With PBEsol, we obtain for N migration by the interstitial mechanism in cubic BAs (space group F-43m) (path: the lowest for long-range travel, charge +1) (remark: not checked against measurements) an E_m of 1.16 eV, a ΔV_m (> 0 if the migration barrier rises under compression) of -1.6 Å³, a rate of change of the diffusion barrier with equibiaxial tensile strain in the (001) plane, lowest value over orientations of -42 meV/%, a rate of change of the diffusion barrier with equibiaxial tensile strain in the (001) plane, highest value over orientations of 117 meV/%, a lowest (signed) strain coefficient of the migration energy among orientations, under uniaxial tension along [110] of -72 meV/% and a maximum strain derivative of the migration barrier over orientations, uniaxial stress along [110] (tensile strain positive) of 60 meV/%.

Calculations on adsorbed CCCC(CF)O → adsorbed CCCC(C)O + adsorbed F on η2-CuAl(001) with Al/Cu termination, lattice axes labelled so that b < c < a with optB88-vdW//rev-vdW-DF2 (remark: not checked against measurements; the surface itself rearranges) yield a reaction energy relative to isolated adsorbed species, without coadsorbate interactions of -2.15 eV.

With r2SCAN, we obtain for tetragonal P42/nmc HfO2 with La and V substituting 6.25% and 6.25% of the cations, respectively (stress-free, one quasi-random Hf28La2V2O64 cell) (remark: not checked against measurements; the tetragonal cell is distorted, and is tetragonal only on average) a shortest edge length of the pseudo-cubic unit cell of 5.093 Å, an intermediate axis length of the pseudocubic unit cell of 5.115 Å and a longest edge of the pseudocubic cell of 5.244 Å.

With rev-vdW-DF2//r²SCAN+rVV10, we obtain for the reaction O(surface) + 1/2 S2(g) → S(surface) + 1/2 O2(g) on initially bare α-MoO3(010), after replacing 7.0 O per nm² by S (1.29 nm² cell) (remark: not checked against measurements; the slab may be too thin) an average reaction energy from zero to this coverage of 1.51 eV.

Calculations on an ordered monolayer of the sulfonic acid C10H5F17O3S (R-SO3H → RSO3* + ½ H2, R = 1H,1H,2H,2H-perfluorodecyl) on bare (100)-oriented copper surface (3.16 molecules per nm², 1 per cell) with BEEF-vdW on rev-vdW-DF2 geometries (remark: this kind of calculation missed its lab check; such changes were mostly too negative) yield a work function change upon coating of 0.13 eV.

Calculations on Ga incorporated on the Zr sublattice next to N incorporated on the O sublattice in m-ZrO2 (charge +3, spin 1/2, on the O site with 3 Zr at a mean 2.09 Å, about C1 symmetry, nucleus: O with 1 N at 1.35 Å and 2 Zr at 2.19 to 2.31 Å, 1.35 Å from the atom with the most spin) with r²SCAN on HSE06 geometries yield a ¹⁷O quadrupolar coupling constant C_Q of -12.6 MHz and a spin density integrated over the atom's Voronoi cell of 0.122 electrons.

With ωB97X-D3(BJ), we obtain for gaseous Te(NH2)(NEt2) (name: amido(diethylamido)tellurium) a shortest center-to-ligand Te-N distance of 1.996 Å, a maximum Te–N distance (central atom to ligand) of 2.005 Å and a N-Te-N bond angle of 106 degrees.

With r2SCAN, we obtain for InSb:Be (F-43m, N_Be = 4.5×10²⁰ cm⁻³, 3.12% of In sites) (periodic array of neutral dopants, at the undoped r2SCAN+rVV10 lattice, no spin-orbit coupling) (remark: not checked against measurements) a valence-band shift ΔE_v relative to the undoped crystal, aligned at the host cores of 0.027 eV, a spectral weight retained by the valence band edge of 98 %, a fraction of the valence band edge state on beryllium of 0.3 %, a CBM shift upon doping, with host-core alignment of 0.058 eV, a retained spectral weight at the conduction band minimum (CBM) of 99 % and a CBM weight on Be of 0.9 %.

Calculations on the fragmentation of surface-bound CoH(PF3)4 into surface-bound CoH(PF3)3 and PF3 on CoSi(100) with Co/Si termination and a pre-existing Si adlayer of 15.4 atoms nm⁻² (1.56 nm² cell) with harmonic transition-state theory on rev-vdW-DF2 (remark: this method missed its lab check on clean surfaces' barriers; the layer is metastable; a lower path, on which other bonds change too, may exist) yield a log10 of the forward rate coefficient in s⁻¹ at 200 °C of -1.8, a log10 of the forward rate coefficient in s⁻¹ at 300 °C of 0.9, a log10 of the forward rate coefficient in s⁻¹ at 400 °C of 2.8, a log₁₀(k_−1/s⁻¹), reverse step, per site with θ = 1 for each reacting adsorbate, T = 300 °C of -5.5 and a reactive sticking coefficient at 300 °C (log10) of -11.1.

Calculations on Si–Sn oxidation by H2O2(aq) in SiGeSn modeled as the SiH2(OH)-SnH3 cluster (3 further explicit waters, etchant at 1 mol/L, multistep oxidation) with ωB97M-V/C-PCM//B3LYP-D4 (remark: this method missed its lab check) yield a ΔG(INT1, adduct) at 25 °C relative to separated reactants of 85.2 kJ mol⁻¹, a Gibbs free energy change from the separated reactants to the second intermediate, an adduct, at 25 °C of 33.7 kJ mol⁻¹ and a Gibbs free energy of TS3 relative to separated reactants, Sn-O formation with Si-Sn and O-O cleavage and H transfer, at 25 °C of 68.7 kJ mol⁻¹.

With r2SCAN, we obtain for a Ga dangling bond (backed by three N) near the interface of SiO2 on the polar faces of GaN (0.7 Å into the GaN from interface 1, the Ga face, (0001), of GaN against SiO2, total charge 0, reaction: among the atoms of Ga• + H2S, a step that breaks Ga-O, Ga-O and S-H and forms Ga-H and Ga-S) (remark: one path at one site in one model; not checked against measurements) a relative energy of the initial state (zero: separated neutral dangling bond and H2S gas molecule) of 0.61 eV and a relative energy of the final state (zero: separated neutral dangling bond and H2S gas molecule) of -0.53 eV.

Calculations on Si-site C near the boundary between SiO2 and polar-face 4H-SiC (5.2 Å into the amorphous SiO2 from interface 2, the C face, (000-1), of 4H-SiC against SiO2, at a site bonded to 4 O) with HISS (remark: one site in one model; one charge is only metastable; not converged with the cell's size; the same calculation in HSE06 missed its lab check) yield a 0/-2 trap level above the valence band edge of 4H-SiC of 4.36 eV.

With PBEsol, we obtain for a perovskite cell of 8 BaTiO3 units with co-substitution of 2 Ba by Nd and 2 Ti by Al (one quasi-random cell, stress-free, space group Cm, pseudocubic axes a ≤ b ≤ c, single domain at 0 K and fixed strain) (remark: the same calculation in r2SCAN+rVV10 missed its lab check; the cell is polar, so this may be a frozen ferroelectric's response) a smallest principal component of the static permittivity tensor of 50.8, an intermediate principal value of the static permittivity tensor of 78.9 and a maximum static dielectric eigenvalue ε_max of 314.

Calculations on the recoil ejection of N from the surface of β-Si3N4(0001) with 6.0 Cl per nm² and 6.0 NH per nm² (kick along the outward normal to the N atom, which has 3 N-Si bonds to the surface and lies 1.73 Å below the highest atom, 1.50 nm² cell at 0 K) with r²SCAN molecular dynamics (remark: not checked against measurements) yield an estimated asymptotic outward kinetic energy of N for an initial recoil energy of 13.82 eV of 0.21 eV and an estimated asymptotic outward kinetic energy of N for an initial recoil energy of 15.63 eV of 2.71 eV.

Calculations on a single adatom of Mg at a step of type A (square microfacet) on Co(0001) with transition-state theory on RPBE (remark: the same calculation in r2SCAN+rVV10 missed its lab check on barriers; the program warned about an electronic state) yield an edge-diffusion jump rate per path along the base of the step at 25 °C of 2.8e+10 s⁻¹ and an edge-diffusion jump rate per path along the base of the step at 100 °C of 7.1e+10 s⁻¹.

With r²SCAN on r²SCAN+rVV10 geometries, we obtain for a surface O atom (bonded to 2 Si, and to Zr of the adsorbate; 0.6 Å below the adsorbate-free surface's top heavy atom) beside intact adsorbed ZrCp(NMe2)3 on dried amorphous SiO2, with strained, exposed Si and 1.4 free OH per nm² (coverage 0.69 per nm²) (remark: one small patch, and a learned potential made the glass; the surface is metastable, as it has a lower form; partly dissociated, with a bond stretched by over 18%; at best metastable, as a reacted form is lower) a ground-state q_Bader(O) of -1.51 e and a Bader charge of O with the core hole (hole charge included) of -0.91 e.